Calculated properties

rev-vdW-DF2 predicts that SiH4 on the bare copper (110) surface (coverage 0.93 per nm², intact) (remark: at best metastable, as a reacted form is lower in r2SCAN+rVV10) has a min. d(Si–Cu), adsorbate Si to surface Cu of 2.38 angstrom.